Computed values

With AM05, we obtain for RbKO (space group R-3m) an average volume per atom of 23 Å^3/atom.
With DFT-PBEsol, we obtain for TiAuZnSi (space group Pmmm) an average volume per atom of 15 Å^3/atom.
With DFT-PBEsol, we obtain for MnPt (space group Pmma) (remark: not the ground state) a magnetic moment of 2.2 μ_B/atom.
With PET-OMAD-S (machine-learned potential), we obtain for GaP (space group P42/mnm) a formation energy of -0.3 eV/atom. Experiment gives GaP (sphalerite, F-43m) a formation enthalpy of -24.4 kcal/mol, or -0.529 eV/atom (298 K, dissociation pressure).
With AM05, we obtain for chalcopyrite silver aluminum ditelluride (under biaxial strain of -1.6% in the (110) plane) a strain energy of 3.870 meV/atom and a mean in-plane stress (negative in compression) of -1.274 GPa.
Calculations on GeAsSe (space group Pnna) (under biaxial strain of +3% in the (001) plane) with r2SCAN+D3(BJ) yield a maximum first-shell Se–neighbour separation r_max of 2.393 Å and a lattice strain Δd/d0 of the (001) planes of -3.016 %.
Calculations on Al4PAsSb2 (space group Amm2) with mBJ yield an electron effective mass of 0.25 m_0.
With DFT-PBEsol, we obtain for YP2 (space group P6/mmm) a theoretical density of 4.613 g/cm3, an average nearest-neighbor distance ⟨dNN⟩ of 2.591 Å, a unit-cell edge length a of 4.125 Å, a unit-cell parameter c of 3.685 Å and a mean bond length between the P site and its 3 nearest neighbours of 2.382 Å.